Computed values

We ran r2SCAN+rVV10 on Y6Ge2Te3Se [C2/m] and found that its width of hyperbolic range is 0.01 eV and its mean interband ε2 from 800 to 2500 nm is 4.1.